{"formula": "Hf6FeGa2", "sg": "P-62m", "case": "(11-20) surface, ending in 2 Hf over FeGa2", "xc": "r²SCAN", "work function [eV]": 3.51}
{"formula": "Ca2In9Ga", "sg": "P4/mmm", "case": "(101) surface, ending in half a plane of In over In (out of InGa) and 2 In", "xc": "r²SCAN", "work function [eV]": 4.05}
{"formula": "MgB", "sg": "R-3m", "case": "(01-12) surface, outermost layer Mg, subsurface B", "xc": "r²SCAN", "work function [eV]": 3.66}
{"formula": "L21 Ni2HfAl", "case": "(100) surface, outermost layer 2 Ni, subsurface HfAl", "xc": "r²SCAN", "work function [eV]": 4.51}
{"formula": "HfTi6Sn4", "sg": "R-3m", "case": "(0001) surface, outermost layer Sn, subsurface 3 Ti", "xc": "r²SCAN", "work function [eV]": 4.59}
{"formula": "NbRh2Cu", "sg": "P4/mmm", "case": "(001) surface, outermost layer 2 Rh, subsurface NbCu", "xc": "r²SCAN", "work function [eV]": 4.69}
{"formula": "BaPt4Si4", "sg": "I4/m", "case": "(110) surface, outermost layer Pt, subsurface Si", "xc": "r²SCAN", "work function [eV]": 5.15}
{"formula": "ZrOsGe", "sg": "P-62m", "case": "(0001) surface, outermost layer Zr3Ge, subsurface Os3Ge2", "xc": "r²SCAN", "work function [eV]": 3.77}
{"formula": "LiSiB6", "sg": "Cmce", "case": "(110) surface, outermost layer B, subsurface B and LiSiB4", "xc": "r²SCAN", "work function [eV]": 4.05}
{"formula": "BaSb2", "sg": "P2_1/m", "case": "(001) surface, outermost layer Sb, subsurface Ba", "xc": "r2SCAN+rVV10", "work function [eV]": 3.13}
{"formula": "breithauptite (NiSb)", "sg": "P6_3/mmc", "case": "(0001) surface, outermost layer a half-occupied layer of Sb, subsurface Ni", "xc": "r²SCAN", "work function [eV]": 4.87}
{"formula": "Sr2Cr3As2O2", "sg": "I4/mmm", "case": "(114) surface, outermost layer Cr, subsurface SrAs", "xc": "r²SCAN", "work function [eV]": 3.76}
{"formula": "Sc2Mo3Si4", "sg": "Pnma", "case": "(100) surface, outermost layer Mo3Si2, subsurface Si", "xc": "r²SCAN", "work function [eV]": 4.53}
{"formula": "Fe2Co2Ge", "sg": "R-3m", "case": "(0001) surface, outermost layer Ge, subsurface Co", "xc": "r²SCAN", "work function [eV]": 4.95}
{"formula": "CsCl-type MnZn", "case": "(111) surface, outermost layer Mn, subsurface Zn", "xc": "r²SCAN", "work function [eV]": 3.74}
{"formula": "YPd2Al", "sg": "P6_3/mmc", "case": "(10-10) surface, outermost layer 2 Al, subsurface YPd2", "xc": "r²SCAN", "work function [eV]": 3.97}